{"compound": "amorphous InGaZnO4", "system": "In atom (bonded to 6 O; 2.48 Å from the defect) at interstitial H (charge +1; as a hydroxyl; nearest metals Zn at 2.2 Å, Zn at 2.4 Å, In at 2.5 Å, Ga at 2.7 Å and Ga at 2.8 Å)", "method": "r²SCAN", "remark": "such values missed their lab check, which had only other elements; a learned potential made the glass", "¹¹⁵In quadrupolar coupling constant C_Q [MHz]": 88, "electric field gradient asymmetry parameter": 0.28}